Computed values

Crystal, Symmetry, System, Method, Median mean free path (MFP) of heat-conducting phonons [nm], Median velocity of the phonons responsible for heat conduction [km/s], Median phonon scattering time for heat-carrying modes [ps]
BiAlTeO6, #149, at a temperature of 600 K, r2SCAN meta-GGA, 8.8, 2.5, 4.1
RbUO3, #221, at a temperature of 600 K, r2SCAN+U, 6.2, 2.7, 2.4
Ba4Ga2Te2S5, #127, at a temperature of 600 K, r2SCAN+rVV10, 17, 2.1, 6.8
cubic perovskite barium stannate, -, at a temperature of 600 K, r2SCAN meta-GGA, 6.5, 3.3, 2.8
Sr2MnN3, #2, at a temperature of 300 K, r2SCAN meta-GGA, 31, 3.0, 8.8
Ca2RhSnO6, P21/c, at 300 K, r2SCAN meta-GGA, 37, 3.4, 9.5
calcium manganite, #148, at a temperature of 600 K, r2SCAN+U, 15, 4.0, 3.6
Cu2MnInS4, I-42m, at 300 K, r2SCAN meta-GGA, 170, 2.3, 66
SrMn6O11, Cmc21, at 600 K, r2SCAN+U, 9.6, 3.4, 2.7
terlinguaite (Hg2OCl), -, at a temperature of 300 K, r2SCAN meta-GGA, 19, 1.3, 12
cubic Cr3B7O13Br, -, at a temperature of 600 K, r2SCAN+U, 29, 4.4, 6.8
iron(III) tantalate, #13, at a temperature of 300 K, r2SCAN+U, 48, 2.9, 13
AsS2, #4, at a temperature of 600 K, r2SCAN+rVV10, 12, 1.9, 6.1
Mo2Se3S, #156, at a temperature of 600 K, r2SCAN+rVV10, 62, 3.0, 15
Sr2AgSbO6, #14, at a temperature of 300 K, r2SCAN meta-GGA, 25, 2.7, 7.6
half-Heusler HfIrSb, #216, at a temperature of 600 K, r2SCAN meta-GGA, 25, 2.2, 11